Al2InNP2 [Imm2, No. 44], (100) surface, 9.4 Å film by HSE06 → average nearest-neighbor distance 2.060 Å, height difference between the highest and lowest nuclei in the film 8.090 Å, minimum nearest-neighbour distance 1.777 Å
CaGe2PtZn [I-4m2, No. 119], (100) surface, 8.3 Å film by r²SCAN → average nearest-neighbor distance 2.580 Å, height difference between the highest and lowest nuclei in the film 7.301 Å, minimum nearest-neighbour distance 2.440 Å
ErPd2Sn [Fm-3m, No. 225], (110) surface, 9.4 Å film by PBEsol → average nearest-neighbor distance 2.768 Å, height difference between the highest and lowest nuclei in the film 7.868 Å, minimum nearest-neighbour distance 2.742 Å
PtSr2Zn [Amm2, No. 38], (010) surface, 6.7 Å film by r²SCAN → average nearest-neighbor distance 2.819 Å, height difference between the highest and lowest nuclei in the film 4.913 Å, minimum nearest-neighbour distance 2.525 Å